{"formula": "Nb₂CoPd₃", "sg": "C2, monoclinic", "xc": "RPA@PBEsol", "remark": "doubtful: it includes the strain energy of another functional's geometry", "energy relative to the composition-weighted average of NbPd₂ and NbCo₂ in their Immm forms [meV atom⁻¹]": 27.88}